Calculations on Y3Zn8In (R3m) with r2SCAN yield an imaginary part of the interband dielectric function at 0.5 eV of 129, an imaginary part of the interband dielectric function at 0.75 eV of 69, an imaginary part of the interband dielectric function at 1 eV of 56, an imaginary part of the interband dielectric function at 1.25 eV of 41, an imaginary part of the interband dielectric function at 1.5 eV of 36 and an imaginary part of the interband dielectric function at 2 eV of 22.
With r2SCAN, we obtain for Sc₆Ir₅In (Immm) an imaginary part of the interband dielectric function at 3 eV of 7.9 and an imaginary part of the interband dielectric function at 5 eV of 15.
With r²SCAN+U, we obtain for NaMn₃V₄O₁₂ (C2/m) an imaginary part of the interband dielectric function at 3 eV of 2.5 and an imaginary part of the interband dielectric function at 5 eV of 5.9.
Calculations on TaNb₆Al (Pm3̄) with r2SCAN yield an imaginary part of the interband dielectric function at 0.5 eV of 152, an imaginary part of the interband dielectric function at 0.75 eV of 99, an imaginary part of the interband dielectric function at 1 eV of 65, an imaginary part of the interband dielectric function at 1.25 eV of 47, an imaginary part of the interband dielectric function at 1.5 eV of 40 and an imaginary part of the interband dielectric function at 2 eV of 30.
Calculations on Y3Mg3Zn2Ga (P-62m) with r2SCAN yield an imaginary part of the interband dielectric function at 0.5 eV of 60, an imaginary part of the interband dielectric function at 0.75 eV of 32, an imaginary part of the interband dielectric function at 1 eV of 31, an imaginary part of the interband dielectric function at 1.25 eV of 34, an imaginary part of the interband dielectric function at 1.5 eV of 28 and an imaginary part of the interband dielectric function at 2 eV of 22.
Calculations on Ba₃Pd₂Sb₄ (C2/m) with r²SCAN+rVV10 yield an imaginary part of the interband dielectric function at 0.5 eV of 8.2, an imaginary part of the interband dielectric function at 0.75 eV of 7.3, an imaginary part of the interband dielectric function at 1 eV of 9.5, an imaginary part of the interband dielectric function at 1.25 eV of 12, an imaginary part of the interband dielectric function at 1.5 eV of 17 and an imaginary part of the interband dielectric function at 2 eV of 14.
Calculations on LaCr₂P₂ (I4/mmm) with r2SCAN yield an imaginary part of the interband dielectric function at 0.5 eV of 22, an imaginary part of the interband dielectric function at 0.75 eV of 21, an imaginary part of the interband dielectric function at 1 eV of 22, an imaginary part of the interband dielectric function at 1.25 eV of 17, an imaginary part of the interband dielectric function at 1.5 eV of 16 and an imaginary part of the interband dielectric function at 2 eV of 17.
Calculations on La2RhAu3Al4 (P-4m2) with r2SCAN yield an imaginary part of the interband dielectric function at 3 eV of 7.6 and an imaginary part of the interband dielectric function at 5 eV of 7.7.
With r2SCAN, we obtain for BaZn₂Ga (R3̄m) an imaginary part of the interband dielectric function at 0.5 eV of 48, an imaginary part of the interband dielectric function at 0.75 eV of 31, an imaginary part of the interband dielectric function at 1 eV of 20, an imaginary part of the interband dielectric function at 1.25 eV of 16, an imaginary part of the interband dielectric function at 1.5 eV of 17 and an imaginary part of the interband dielectric function at 2 eV of 13.
Calculations on Na₂Au₂Si (C2/c) with r2SCAN yield an imaginary part of the interband dielectric function at 3 eV of 6.8 and an imaginary part of the interband dielectric function at 5 eV of 4.2.
With r2SCAN, we obtain for Y₄Pt₃Si (Pmm2) an imaginary part of the interband dielectric function at 3 eV of 12 and an imaginary part of the interband dielectric function at 5 eV of 8.1.
Calculations on Hf₂Fe₂Al (Cmmm) with r2SCAN yield an imaginary part of the interband dielectric function at 3 eV of 16 and an imaginary part of the interband dielectric function at 5 eV of 8.7.
With r2SCAN, we obtain for Pt₂InS₃ (P3̄m1) an imaginary part of the interband dielectric function at 3 eV of 13 and an imaginary part of the interband dielectric function at 5 eV of 7.5.
Calculations on LaPt₂SnSi (P4/nmm) with r2SCAN yield an imaginary part of the interband dielectric function at 3 eV of 8.4 and an imaginary part of the interband dielectric function at 5 eV of 8.9.
With r2SCAN, we obtain for Mg₁₂RhZn₆ (R3̄) an imaginary part of the interband dielectric function at 0.5 eV of 126, an imaginary part of the interband dielectric function at 0.75 eV of 85, an imaginary part of the interband dielectric function at 1 eV of 69, an imaginary part of the interband dielectric function at 1.25 eV of 53, an imaginary part of the interband dielectric function at 1.5 eV of 41 and an imaginary part of the interband dielectric function at 2 eV of 24.
With r2SCAN, we obtain for Ba2Au7Al12 (P-6) an imaginary part of the interband dielectric function at 0.5 eV of 94, an imaginary part of the interband dielectric function at 0.75 eV of 75, an imaginary part of the interband dielectric function at 1 eV of 64, an imaginary part of the interband dielectric function at 1.25 eV of 35, an imaginary part of the interband dielectric function at 1.5 eV of 25 and an imaginary part of the interband dielectric function at 2 eV of 23.
With r2SCAN, we obtain for NiIn2 (Fm-3m) an imaginary part of the interband dielectric function at 3 eV of 12 and an imaginary part of the interband dielectric function at 5 eV of 5.9.
Calculations on Zr₈NiCu₃ (P4/mmm) with r2SCAN yield an imaginary part of the interband dielectric function at 0.5 eV of 65, an imaginary part of the interband dielectric function at 0.75 eV of 57, an imaginary part of the interband dielectric function at 1 eV of 45, an imaginary part of the interband dielectric function at 1.25 eV of 38, an imaginary part of the interband dielectric function at 1.5 eV of 32 and an imaginary part of the interband dielectric function at 2 eV of 22.
With r2SCAN, we obtain for BaPt₃Ga₄ (P4/mmm) an imaginary part of the interband dielectric function at 3 eV of 8.9 and an imaginary part of the interband dielectric function at 5 eV of 6.3.
Calculations on Fe₆ZnInN₂ (R3̄m) with r2SCAN yield an imaginary part of the interband dielectric function at 0.5 eV of 39, an imaginary part of the interband dielectric function at 0.75 eV of 43, an imaginary part of the interband dielectric function at 1 eV of 26, an imaginary part of the interband dielectric function at 1.25 eV of 19, an imaginary part of the interband dielectric function at 1.5 eV of 20 and an imaginary part of the interband dielectric function at 2 eV of 13.
With r2SCAN, we obtain for AgAsSe (P2₁) an imaginary part of the interband dielectric function at 0.5 eV of 2.5, an imaginary part of the interband dielectric function at 0.75 eV of 2.3, an imaginary part of the interband dielectric function at 1 eV of 3.5, an imaginary part of the interband dielectric function at 1.25 eV of 3.3, an imaginary part of the interband dielectric function at 1.5 eV of 4.7 and an imaginary part of the interband dielectric function at 2 eV of 7.1.
Calculations on YPt₇Sn₂P₂ (I4/mmm) with r2SCAN yield an imaginary part of the interband dielectric function at 0.5 eV of 60, an imaginary part of the interband dielectric function at 0.75 eV of 52, an imaginary part of the interband dielectric function at 1 eV of 39, an imaginary part of the interband dielectric function at 1.25 eV of 29, an imaginary part of the interband dielectric function at 1.5 eV of 20 and an imaginary part of the interband dielectric function at 2 eV of 26.
Calculations on Sc₄RuCu₂Al (R3̄m) with r2SCAN yield an imaginary part of the interband dielectric function at 3 eV of 11 and an imaginary part of the interband dielectric function at 5 eV of 10.
With r2SCAN, we obtain for TmCuGe (P63/mmc) an imaginary part of the interband dielectric function at 0.5 eV of 8.3, an imaginary part of the interband dielectric function at 0.75 eV of 7.4, an imaginary part of the interband dielectric function at 1 eV of 47, an imaginary part of the interband dielectric function at 1.25 eV of 40, an imaginary part of the interband dielectric function at 1.5 eV of 24 and an imaginary part of the interband dielectric function at 2 eV of 24.
Calculations on La2MgPt3Al4 (P-4m2) with r2SCAN yield an imaginary part of the interband dielectric function at 0.5 eV of 89, an imaginary part of the interband dielectric function at 0.75 eV of 48, an imaginary part of the interband dielectric function at 1 eV of 30, an imaginary part of the interband dielectric function at 1.25 eV of 22, an imaginary part of the interband dielectric function at 1.5 eV of 22 and an imaginary part of the interband dielectric function at 2 eV of 13.
Calculations on CaLa2Pd4Ga2 (C2/m) with r2SCAN yield an imaginary part of the interband dielectric function at 3 eV of 8.2 and an imaginary part of the interband dielectric function at 5 eV of 7.9.
Calculations on WCrRh₆ (P4/mmm) with r2SCAN yield an imaginary part of the interband dielectric function at 3 eV of 31 and an imaginary part of the interband dielectric function at 5 eV of 6.4.
With r2SCAN, we obtain for YbCdPb (P6̄2m) an imaginary part of the interband dielectric function at 3 eV of 17 and an imaginary part of the interband dielectric function at 5 eV of 4.3.
With r2SCAN, we obtain for Sc₃Ru₃Ge₂B (P6̄2m) an imaginary part of the interband dielectric function at 0.5 eV of 6.1, an imaginary part of the interband dielectric function at 0.75 eV of 5.8, an imaginary part of the interband dielectric function at 1 eV of 9.2, an imaginary part of the interband dielectric function at 1.25 eV of 29, an imaginary part of the interband dielectric function at 1.5 eV of 34 and an imaginary part of the interband dielectric function at 2 eV of 22.
Calculations on AgTe₅ (Cmcm) with r²SCAN+rVV10 yield an imaginary part of the interband dielectric function at 0.5 eV of 165, an imaginary part of the interband dielectric function at 0.75 eV of 86, an imaginary part of the interband dielectric function at 1 eV of 45, an imaginary part of the interband dielectric function at 1.25 eV of 31, an imaginary part of the interband dielectric function at 1.5 eV of 26 and an imaginary part of the interband dielectric function at 2 eV of 16.
Calculations on LaSc2Ir2 (I4/mmm) with r2SCAN yield an imaginary part of the interband dielectric function at 0.5 eV of 41, an imaginary part of the interband dielectric function at 0.75 eV of 43, an imaginary part of the interband dielectric function at 1 eV of 35, an imaginary part of the interband dielectric function at 1.25 eV of 24, an imaginary part of the interband dielectric function at 1.5 eV of 20 and an imaginary part of the interband dielectric function at 2 eV of 15.
With r2SCAN, we obtain for CuHf₄S₈ (F4̄3m) an imaginary part of the interband dielectric function at 0.5 eV of 0.64, an imaginary part of the interband dielectric function at 0.75 eV of 0.41, an imaginary part of the interband dielectric function at 1 eV of 0.58, an imaginary part of the interband dielectric function at 1.25 eV of 0.72, an imaginary part of the interband dielectric function at 1.5 eV of 1.1 and an imaginary part of the interband dielectric function at 2 eV of 1.5.